Calculations on an O vacancy near the interface of monoclinic HfO2(001) on amorphous SiO2 (0.8 Å into the monoclinic HfO2 from interface 2, total charge 0, reaction: among the atoms of the O vacancy + H2, a step that forms Hf-H) with DFT-HSE06 (remark: one path at one site in one model; the start was held apart, and is no minimum; not checked against measurements) yield an energy of the initial state with respect to the neutral site plus free H₂ of -0.36 eV.